{"formula": "Zn3LuP3", "sg": "P63/mmc, No. 194", "xc": "r2SCAN", "first-neighbor distance r(Zn–P) [angstrom]": 2.28, "first-neighbor distance r(Lu–P) [angstrom]": 2.79}
{"formula": "Al2CuIr2Ti2Mg", "sg": "P-4m2, No. 115", "xc": "r2SCAN", "Vzz at the Al nucleus [×10²¹ V/m²]": -0.24, "Al quadrupolar asymmetry parameter ηQ": 0.47, "abs(CQ) for Al [MHz]": 0.854, "max. NQR freq. (Al) [MHz]": 0.246}
{"formula": "Zr4HfSc", "sg": "Immm, No. 71", "xc": "r2SCAN", "resistivity–mean free path product along the worst axis [×10⁻¹⁶ Ω m²]": 38.9}
{"formula": "Np2Ba2O7", "sg": "Imma, No. 74", "xc": "r2SCAN", "average electron effective mass [m₀]": 3.50}
{"formula": "InMnF3", "sg": "Pm-3m, No. 221", "xc": "r²SCAN+U", "avg. Bader vol. (Mn) [Å^3]": 9.6, "avg. Bader vol. (In) [Å^3]": 24.9, "avg. Bader vol. (F) [Å^3]": 13.9}
{"formula": "Hf6FeIn2", "sg": "P-62m", "xc": "r2SCAN", "number of 5p electrons per indium atom in filled states": 2.5, "centroid of the occupied In 5p PDOS (EF = 0) [eV]": -2.39}
{"formula": "Na2LiUO4", "sg": "I4/mmm", "xc": "r²SCAN+U", "effective mass of electrons in the (001) plane [m₀]": 1.9}
{"formula": "Sr3Pd2Ag3", "sg": "Cmcm", "xc": "r2SCAN", "avg. Bader vol. (Sr) [Å^3]": 20.6, "avg. Bader vol. (Pd) [Å^3]": 28.6, "avg. Bader vol. (Ag) [Å^3]": 29.1}
{"formula": "GaInZn4O7", "sg": "P63/mmc, No. 194", "xc": "r2SCAN", "ΔE(VB1–VB2) [eV]": 0.00}
{"formula": "HgCuSrF6", "sg": "C2, No. 5", "xc": "r2SCAN", "splitting between the top valence band and the next same-spin band [eV]": 0.01, "energy separation between the spin-up and spin-down valence-band maxima [eV]": 0.76}
{"formula": "PrKTe4", "sg": "P4/nbm, No. 125", "xc": "r²SCAN+rVV10", "G-modulus [GPa]": 18.6, "Young's modulus E [GPa]": 46.1, "Poisson's ratio": 0.24, "D_calc [g cm⁻³]": 5.46, "bulk modulus B [GPa]": 26.9, "AU": 1.2}
{"formula": "Al8Fe4Tb", "sg": "I4/mmm, No. 139", "xc": "r2SCAN", "Vzz at the Fe nucleus [×10²¹ V/m²]": -2.26, "Fe quadrupolar asymmetry parameter ηQ": 0.24}
{"formula": "VO(SO4)·6H2O", "sg": "P-1, No. 2", "xc": "r²SCAN+U+rVV10 shifted to the HSE06 gap", "principal refractive index at 589 nm (40° from b)": 1.52, "principal refractive index at 589 nm (28° from a)": 1.54, "refractive index at 589 nm at 37° to the c axis": 1.67}
{"formula": "TcY2Ba3O9", "sg": "P-3m1, No. 164", "xc": "r2SCAN", "first-neighbor distance r(Tc–O) [angstrom]": 1.92, "first-neighbor distance r(Y–O) [angstrom]": 2.15, "first-neighbor distance r(Ba–O) [angstrom]": 2.90}
{"formula": "Co6Sc3Si2", "sg": "Im-3m, No. 229", "xc": "r2SCAN", "Sc 3d contribution to N(EF) in states per eV per Sc atom": 0.44, "Co 3d contribution to N(EF) in states per eV per Co atom": 0.58, "Si 3p contribution to N(EF) in states per eV per Si atom": 0.36}
{"formula": "Pt2IrMg8", "sg": "C2/m, No. 12", "xc": "r2SCAN", "Ir 5d contribution to N(EF) in states per eV per Ir atom": 0.40, "Pt 5d contribution to N(EF) in states per eV per Pt atom": 0.13}
{"formula": "La2Si", "sg": "Pnma, No. 62", "xc": "r2SCAN", "average Bader charge of La [e]": 1.00, "average Bader charge of Si [e]": -2.00}
{"formula": "K2Na2P2S6", "sg": "C2/m", "xc": "r²SCAN+rVV10", "average electron effective mass [m₀]": 1.00}
{"formula": "PtSc6Ge2Se3", "sg": "C2/m, No. 12", "xc": "r2SCAN", "plasma energy [eV]": 2.18, "Fermi velocity vF (rms) [×10⁵ m/s]": 2.93, "ρ0λ product [×10⁻¹⁶ Ω m²]": 33.9, "smallest intraband plasma frequency [eV]": 1.82, "maximum Drude plasma frequency [eV]": 2.49, "product of bulk resistivity and mean free path (ρ0λ) along the optimal axis [×10⁻¹⁶ Ω m²]": 27.2}
{"formula": "CePt2In7", "sg": "I4/mmm", "xc": "r2SCAN", "heat of formation [eV atom⁻¹]": -0.61}
{"formula": "AgRuSbO6", "sg": "C2/c", "xc": "r2SCAN", "average Bader charge of Ag [e]": 1.12, "average Bader charge of Ru [e]": 2.13, "average Bader charge of Sb [e]": 3.02, "average Bader charge of O [e]": -1.05}
{"formula": "LaSiP", "sg": "Cmcm, No. 63", "xc": "r2SCAN", "avg. Bader vol. (La) [Å^3]": 22.0, "avg. Bader vol. (Si) [Å^3]": 18.6, "avg. Bader vol. (P) [Å^3]": 29.1}
{"formula": "Ga4Pt2RhBa", "sg": "R-3m, No. 166", "xc": "r2SCAN", "reflection dip wavelength λ_dip [nm]": 430, "reflectance at the dip [%]": 31}
{"formula": "Ni6NbMg", "sg": "P4/mmm, No. 123", "xc": "r2SCAN", "plasma energy [eV]": 2.57, "Fermi velocity vF (rms) [×10⁵ m/s]": 2.36, "ρ0λ product [×10⁻¹⁶ Ω m²]": 23.7, "smallest intraband plasma frequency [eV]": 1.58, "maximum Drude plasma frequency [eV]": 2.94, "product of bulk resistivity and mean free path (ρ0λ) along the optimal axis [×10⁻¹⁶ Ω m²]": 20.0}